First-principles data

transition-state theory on optB88-vdW//r2SCAN+rVV10 run on amorphous SiO₂ with 4.1 OH/nm², reaction OH* + Hhfac → hfac* + H2O (Hhfac = hexafluoroacetylacetone (enol)), supercell area 1.45 nm², p_gas = 10 Pa (remark: r2SCAN+rVV10 missed its lab check on sticking probabilities; one patch of a glass that a learned potential made; the slab has a lower form) finished: log10 of the net rate per site in s⁻¹, ignoring competing reactions (150 °C) = -5.1, log10 of the net rate per site in s⁻¹, ignoring competing reactions (250 °C) = -4.8, log10 of the net rate per site in s⁻¹, ignoring competing reactions (350 °C) = -4.6, log10 of the net rate per site in s⁻¹, ignoring competing reactions (450 °C) = -4.5